DFT results

PET-OMAD-S (machine-learned potential) gives Nb2V3Al (R-3m) (+2.4% biaxial strain in the (11-20) plane, other dimensions held) a total energy per atom referenced to zero strain of 17.32 meV per atom and an avg. in-plane stress (+ = tension) of 7.384 GPa.
PBEsol predicts that LaZn2GaAl (Imm2) has a density of electronic states g(E) within roughly 0.2 eV on either side of the Fermi level of 0.289 states/eV per atom.